Computed values

crystal  space group  system  method  computed bandgap energy [eV]
NaBeP  P63/mmc  (11-20) surface, 5.5 Å film  PBEsol  1.42